Calculated properties

Formula; Space group; Case; Functional; Remark; Result
tetragonal BaSr2Ru3O9; P4/mmm; (100) in-plane biaxial strain of -0.5%; DFT-PBEsol; doubtful; "density of states within about 0.4 eV of the Fermi level 0.590 states/eV per atom; largest spin moment on one atom 1.208 μB; energy relative to the unstrained cell 1.208 meV/atom"
WSiC2; Cm; +1% uniaxial strain along [100]; DFT-PBEsol; doubtful: the average over energy may be far from the value at the Fermi level itself, and can even change the other way; density of states within about 0.4 eV of the Fermi level 0.341 states/eV per atom
orthorhombic selenium (Se); Pmma; -; DFT-PBEsol; -; density of states within about 0.4 eV of the Fermi level 0.491 states/eV per atom
Sn; Pm-3m; -; revTPSS; doubtful; density of states within about 0.4 eV of the Fermi level 0.541 states/eV per atom